First-principles data

formula; symmetry; case; method; remark; result
Si-Si bond cleavage by aqueous HF in the SiH₂(OH)-Si(GeH₃)₃ cluster model of SiGe; -; 3 extra explicit H2O, [etchant] = 1 M, associative pathway; PBE0-D3(BJ)/SMD//B3LYP-D4; "this method missed its lab check; the change with temperature is unreliable"; common logarithm of the transition-state theory (TST) rate per bond per second in 1 molar etchant at 80 °C 1.5
tetragonal MoSi₂; No. 139; Pt interstitial migration; r2SCAN; -; "platinum Bader net charge in the minimum-energy state -2.98 e; magnetic moment of Pt in the lowest-energy state 0.0 Bohr magnetons; defect relaxation volume in the ground state 28.2 Å³; shortest Pt-Si distance in the lowest-energy state 2.19 Å; shortest Pt-Mo distance in the lowest-energy state 2.67 Å"
gas-phase reaction [BH2(OiPr)]2 → 2 BH2(OiPr); -; -; ωB97M-V//PBE0-D3(BJ); not checked against measurements; "dissociation enthalpy (T = 298 K) 51.4 kJ mol⁻¹; free energy change ΔG for the reaction at 298 K, 1 bar -12 kJ mol⁻¹; free energy change ΔG for the reaction at 500 K, 1 bar -56 kJ mol⁻¹; free energy change ΔG for the reaction at 700 K, 1 bar -99 kJ mol⁻¹"
hydrogenated amorphous silicon carbon nitride (SiCN:H) with 39 at.% H (model composition Si₃₆N₂₂C₂₈H₅₄); -; reaction Si-C + HCl → Si-Cl + H-C of one molecule with one Si-C bond, at one 1.89 Å bond picked for a low transition state and for a low product, with the attacked Si bonded to 1 H, 1 N and 2 C, and the leaving C to 1 H and 3 Si at angles of 90°, 110° and 146° to the bond, with the molecule beside it, before it reacts; r²SCAN+rVV10; the glass is a bond-switching model; "Bader atomic charge Q of the attacked silicon centre 2.83 e; Bader effective charge of the departing C atom -2.11 e; Bader effective charge of the Cl atom originating from the molecule -0.37 e; Bader effective charge of the H atom that undergoes transfer 0.32 e"
gas-phase dissociative ionization e⁻ + AlCpCl → AlCl⁺ + Cp + 2 e⁻; -; -; PBE0-D3(BJ)//ωB97X-D3(BJ); not checked against measurements; 0 K thermochemical limit for the reaction 10.88 eV
amorphous phase of InGaZnO₄ (3 K/ps quench); -; "In atom (neighbours O at 2.09, 2.14, 2.19, 2.19, 2.29 and 2.32 Å; nearest metal Zn at 2.93 Å), quenched, defect-free, sample ID 5"; r2SCAN; "not checked against measurements; a learned potential made the glass"; initial-state indium 1s core-electron binding energy minus its mean value in the film without defects -0.05 eV
one Ca atom on free-standing pristine monolayer 1T-TiS2; -; where it lands; r²SCAN+rVV10; this method missed its lab check; distance from the sheet's mid-plane 3.02 Å
reaction Al(CH3CH(CH2)CH3)3I* → Al(CH3CH(CH2)CH3)2I* + CH3CH(CH2)CH3* on Al-terminated γ-TiAl(110); -; -; harmonic transition-state theory on r²SCAN+rVV10//rev-vdW-DF2; "the same calculation in rev-vdW-DF2 missed its lab check on barriers; the slab's lower magnetic state isn't used"; "log10 of the forward rate coefficient in s⁻¹ at 200 °C 6.5; log10 of the forward rate coefficient in s⁻¹ at 300 °C 7.5; log10 of the forward rate coefficient in s⁻¹ at 400 °C 8.2; log10(k_rev/s⁻¹) at 300 °C, per site at unit coverages 4.4"